First-principles data

SiH₂Cl₂ adsorbate on Ni/Si-terminated NiSi(111) with a preadsorbed Me-amd density of 1.9 nm⁻² (1.54 nm² cell, Me-amd: N,N'-dimethylacetamidinate) was studied in optB88-vdW//rev-vdW-DF2 (remark: the same calculation in rev-vdW-DF2 missed its lab check on clean surfaces; an adsorbed state may be short-lived; the search may have missed a lower arrangement of the layer; the clean surface's cell may differ in width), where its change in adsorbate binding energy from the clean surface (positive = weakened, negative = strengthened) equals -0.23 eV.